DFT results

r2SCAN+rVV10 predicts that the reaction Al-O + H2O → Al-OH + H-O of one molecule with one Al-O bond in Al2SiO5 with an amorphous structure (TS for attack on Al at one typical site: 1.81 Å bond, Al with 4 O neighbors, leaving O with 3 Al neighbors, angles to the bond 110° and 115°) (remark: a learned potential made the glass; other bonds change too; the attacked bond doesn't fully break) has a net Bader charge of the aluminum atom under attack of 2.50 e, a QTAIM charge of the leaving O atom of -1.56 e, a Bader effective charge of the O atom originating from the molecule of -1.45 e and a partial charge (Bader) on the transferred H of 0.63 e.
r2SCAN+rVV10 predicts that the reaction Al-O + HF → Al-F + H-O of one molecule with one Al-O bond in amorphous Al2O3 (at one 1.68 Å bond picked for a low product, with the attacked Al bonded to 4 O, and the leaving O to 2 Al at an angle of 125° to the bond, before the molecule comes) (remark: a learned potential made the glass) has a net Bader charge of the aluminum atom under attack of 2.47 e and a QTAIM charge of the leaving O atom of -1.63 e.